Calculated properties

crystal & symmetry & method & electron band mass [m_e] \\
\hline
Li4Ga3Si3O12Br & P-43n & r2SCAN & 0.50 \\
orthorhombic YCoB2 & Pnma & r2SCAN & 2.50 \\
monoclinic KTlPbSe2 & C2/m & r2SCAN+rVV10 & 0.44 \\
monoclinic K3TmSc2O6 & C2/m & r2SCAN & 0.79 \\
orthorhombic Li4PoO4 & Cmcm & r2SCAN & 1.20 \\
tetragonal BaCo2V2O8 & I41/acd & r2SCAN+U & 7.60 \\
monoclinic BaZrSi2O7 & P21/c & r2SCAN & 7.30 \\
monoclinic FeSn2(BO3)2 & C2/m & r2SCAN+U+rVV10 & 0.47 \\
Co2(TeO3)Cl2 & P21/m & r2SCAN+U+rVV10 & 18.00 \\
rhombohedral NaYZn(SO4)3 & R3c & r2SCAN & 0.55 \\
TaMnFeGe & F-43m & r2SCAN & 0.55 \\
Ba2Bi2Si4O13 & C2/c & r2SCAN & 3.00 \\
monoclinic CaLaGa3O7 & P21 & r2SCAN & 0.42 \\
triclinic C26H28CoN4O12 & P-1 & r2SCAN+rVV10 & 21.00 \\
marcasite FeTe2 & Pnnm & r2SCAN & 1.40 \\
monoclinic Na2MgZr2Se6 & C2/m & r2SCAN+rVV10 & 0.74 \\
monoclinic CsAuH4 & C2/c & r2SCAN & 0.86 \\
monoclinic PtTeCl2 & P21/m & r2SCAN+rVV10 & 0.49 \\
orthorhombic Ba2Bi2O7 & Imma & r2SCAN & 0.35 \\
tetragonal TlPb2BrF4 & P4/mmm & r2SCAN & 0.46 \\
LiLaNp2O8 & Cmmm & r2SCAN & 6.20 \\
monoclinic CsCO3 & P21/c & r2SCAN & 16.00 \\
alpha1-Cr2P2O7 & C2/c & r2SCAN+U & 30.00 \\
BaCaSiO4 & P21/m & r2SCAN & 0.61 \\
monoclinic C8H16Br4S2Te & P21/c & r2SCAN+rVV10 & 6.10 \\
rhombohedral PbSnCl6 & R-3 & r2SCAN+rVV10 & 1.60 \\
rhombohedral SrPtF6 & R-3m & r2SCAN & 2.30 \\
rhombohedral Cs3Y3ZrSe8 & R-3m & r2SCAN+rVV10 & 0.68 \\
trigonal PbPmInBr6 & P-31c & r2SCAN+rVV10 & 2.20 \\
Tl2Cu2NpS4 & C2/m & r2SCAN & 3.50 \\
monoclinic Li4PbTiO6 & C2 & r2SCAN & 1.00 \\
monoclinic K2Li2PbO4 & C2/m & r2SCAN & 0.51 \\